Simulation summary

formula	system	functional	remark	intrinsic coercive field for forward switching, from the steepest slope of the energy path [MV/cm]	E_c,int from the path's maximum slope, backward direction [MV/cm]
polar orthorhombic (Pca21) ZrO2	stress-free, uniform polarization reversal with oxygen crossing the cation planes, through Pbcm	DFT-LDA	the same calculation in r2SCAN+rVV10 missed its lab check; real films switch at far lower fields	14.3	14.2